Task: estimate the PBEsol result for the band of the bend of OH bonded to Si (mixed with the motion of the slab's own bonds; the 3rd highest in wavenumber of 3 such; one mode per cell) at the reacting site before the step O-H* + Si(nPr)(OMe)3 → O-Si(OMe)3* + C3H8 on amorphous SiO2 with 4.1 OH/nm² (1.5 nm² cell) (remark: not checked against measurements; one small patch, and a learned potential made the glass; less sure, as it couples to atoms that were held).
Answer: absolute IR intensity A per cell (E-field perpendicular to the surface) 14 km/mol